Calculated properties

Q: What does GGA-PBE give for K$_{5}$NaSe$_{3}$ (P$\bar{6}$2m)?
A: The cell volume per atom is 38 Å^3/atom.